Calculated properties

crystal	symmetry	method	calculated widest gap in the density of states around EF [eV]	calculated gap between the highest occupied and lowest unoccupied levels [eV]
lead tin zinc telluride Pb4SnZnTe6	P1	HSE06	0.596	0.596